Computed values

| Crystal | Symmetry | Functional | Formation energy [eV/atom] |
|---|---|---|---|
| WGa2 | P6222 | r²SCAN | 0.13 |